Computed values

Compound, Space group, Case, Theory, Remark, Surface energy σ [J/m²]
β-ZrSi, Cmcm, (010) surface, DFT (PBEsol), -, 2.25
Sc3ZnN, R-3c, (01-15) surface, r2SCAN meta-GGA, -, 1.88
Mg4Mn5Te3O18, P-1, (001)-oriented surface, r2SCAN meta-GGA, may be polar, 0.93
Cu9Al27BiAs17Se18, Pmm2, (010)-oriented surface, r2SCAN meta-GGA, may be polar, 0.68
α-zinc metaphosphate, -, (110)-oriented surface, r2SCAN meta-GGA, -, 0.55
Tl2ZnSnSe4, I-42m, (110)-oriented surface, r2SCAN meta-GGA, may be polar, 0.53
Mo6Fe7, R-3m, (20-25)-oriented surface, r2SCAN meta-GGA, -, 2.75
Sb3AsTe6, Cm, (40-1)-oriented surface, r2SCAN+D4, -, 0.26